Crystal & Space group & Theory & Remark & Energy of mixing from Mg2PbSnS4 and Zn2PbSnS4 in the P2/m structure [meV/atom] \\
\hline
MgZnPbSnS₄ & P2/m & LDA & doubtful: it includes the strain energy of another functional's geometry & 6.722 \\